| Compound | Symmetry | Case | Theory | Remark | Result |
|---|---|---|---|---|---|
| polar dissociation of an isolated CH₃Cl molecule to CH₃⁺ and Cl⁻ by electron impact | - | - | CCSD(T)//ωB97X-D3(BJ) | not checked against measurements | E_th (thermochemical, 0 K) 9.78 eV |
| indium gallium zinc oxide (InGaZnO₄) | P2/m, no. 10 | interstitial hydrogen paired with interstitial fluorine, Ga and Zn ordered in rows, charge 0, C1 symmetry, local vibrational mode: the highest of 6, mainly a stretch of O-H | HSE06 at r2SCAN's lattice | - | harmonic vibrational frequency (84-site supercell, single k-point) 3706 cm^-1 |
| gaseous P2H4 | - | name: diphosphane | B2GP-PLYP-D3(BJ)//ωB97X-D3(BJ) | not checked against measurements | IE_ad 8.66 eV |
| reaction NHNH* → 2 NH* on N-terminated ε-TaN(10-11) | - | - | harmonic transition-state theory on optB88-vdW//rev-vdW-DF2 | the same calculation in rev-vdW-DF2 missed its lab check on barriers | base-10 logarithm of the forward reaction rate constant in s⁻¹ at 200 °C 5.3; base-10 logarithm of the forward reaction rate constant in s⁻¹ at 300 °C 6.7; base-10 logarithm of the forward reaction rate constant in s⁻¹ at 400 °C 7.8; log10(k_rev/s⁻¹) at 300 °C, per site at unit coverages -12.9; log10 γ at 300 °C, γ = reaction probability per gas-surface collision 0.0 |
| the aqueous cleavage of the Si-O bond of SiF2-O in the ring SiF2O(SiH2O)3 (a cluster model of SiO2) by water | - | 3 further explicit waters, in pure water, associative path | ωB97M-V/C-PCM//B3LYP-D4 | this method missed its lab check | Gibbs free energy barrier at 25 °C (largest rise from the reactants or any preceding minimum) 55.7 kJ/mol; log10 of the reaction rate per bond in 1/s from the Eyring equation for pure water at 25 °C 3.0 |
| the reaction CH3CH2O* → CH3CHO* + H* on Ru(0001) | - | - | harmonic transition-state theory on optB88-vdW//rev-vdW-DF2 | the same calculation in rev-vdW-DF2 missed its lab check on barriers | base-10 logarithm of the forward reaction rate constant in s⁻¹ at 200 °C 5.5; base-10 logarithm of the forward reaction rate constant in s⁻¹ at 300 °C 6.8; base-10 logarithm of the forward reaction rate constant in s⁻¹ at 400 °C 7.7; log10(k_rev/s⁻¹) at 300 °C, per site at unit coverages 6.8 |
| interstitial N at the (112)[1-10] symmetric tilt grain boundary in C11b MoSi2 | - | solute coverage 1.22 atoms/nm² | r2SCAN | not checked against measurements | ΔE_seg, most stable site, referenced to the like site in bulk MoSi₂ (negative for binding) -1.57 eV |
| CHOH adsorbed on the Mo(110) surface precovered with 7.1 × 10^14 F atoms/cm² | - | cell cross-section 1.12 nm^2 | r2SCAN+rVV10//rev-vdW-DF2 | the same calculation in rev-vdW-DF2 missed its lab check on clean surfaces; the layer rearranges into a higher form than its reference, and a lower one may exist; an adsorbed state may be short-lived | E_ads − E_ads(clean surface), positive if weaker 0.16 eV |